orthorhombic S4SiZn2 (#20); r2SCAN; bulk modulus 44 GPa
PdBi2 (Pa-3); r2SCAN; magnetic moment 0.00 μB per atom
tetragonal As2CsIrRu(001) (#119), slab: large; BEEF-vdW, on RPBE's structures; adsorption energy of CO by BEEF-vdW -0.26 eV
hexagonal SrZn5(21-32) (#191); r2SCAN; surface energy 0.98 J/m²